Calculated properties

PBEsol predicts that Au<sub>4</sub>SiP (R-3m) has a min. optical phonon freq. at Γ (imag. as negative) of 42.13 1/cm, a phonon contribution to the basal-plane electrical resistivity at 300 K of 22.53 μΩ-cm, a c-axis resistivity due to electron-phonon scattering at 300 K of 27.49 μΩ-cm, an electron-phonon coupling constant λ of 0.812 and an electron MFP at 300 K of 4.423 nm.
r2SCAN gives YSc<sub>2</sub>Al<sub>3</sub>N<sub>6</sub> (P-3m1) a calculated band gap of 0.40 eV.
HSE06 predicts that NaCaClBr<sub>2</sub> (Cmcm) has a bulk modulus K of 19 GPa.
PET-OMAD-S (machine-learned potential) gives ordered Ba<sub>0.5</sub>Sr<sub>0.5</sub>O (Pbcm) (superlattice with 2/2 periodicity) a volume per atom of 18.3 Å³/atom.
PET-MAD-S 1.6 (machine-learned potential) predicts that HfZr<sub>2</sub>Ag (Cmmm) has a volume per atom of 21.7 Å³/atom.
GW (G0W0@LDA) gives NOF (nitrosyl fluoride) (P2<sub>1</sub>2<sub>1</sub>2<sub>1</sub>) (pressure: 1.5 GPa) (remark: doubtful: the cells may differ in a second way, such as a distortion that only some of them made, so their differences needn't come from the stated change) a calculated band gap of 4.99 eV.
r2SCAN predicts that Cd<sub>4</sub>Zn<sub>2</sub>SSe<sub>5</sub> (P3m1) has a hole eff. mass (directional harmonic avg.) of 0.357 mₑ.
r2SCAN predicts that Zr<sub>2</sub>CP (P4/mmm) has a polycrystalline P-wave velocity of 7.535 km s⁻¹, a v<sub>t</sub> (polycrystal) of 4.522 km s⁻¹ and a Debye temperature derived from elastic moduli of 592.4 K.
PBEsol predicts that Cs<sub>2</sub>NiBr<sub>5</sub> (I4mm) has a min. optical phonon freq. at Γ (imag. as negative) of 31.66 1/cm.
r2SCAN gives NaLuPo<sub>2</sub> (R-3m) (+0.8% uniaxial strain parallel to [11-20]) a volume per atom of 33.2 Å³/atom.
HSE06 predicts that ordered Zn<sub>0.5</sub>Cd<sub>0.5</sub>Se (Cm) has a volume per atom of 26.0 Å³/atom.
r2SCAN gives Na<sub>3</sub>SeO<sub>4</sub>F (P-43m) (remark: doubtful) a hole eff. mass (directional harmonic avg.) of 4.708 mₑ.
PBEsol predicts that CoNbO<sub>3</sub> (R-3) (remark: not the ground state) has a min. optical phonon freq. at Γ (imag. as negative) of 132.6 1/cm.
PBEsol predicts that Ba<sub>3</sub>MgSe<sub>4</sub> (Pm-3m) has a m<sub>e</sub>* of 0.09 mₑ.
WC predicts that La<sub>3</sub>P<sub>2</sub>S (Immm) has a calculated band gap of 0.00 eV.
HSE06 predicts that Pb<sub>4</sub>CdSnS<sub>6</sub> (P-3m1) has a volume per atom of 25.1 Å³/atom.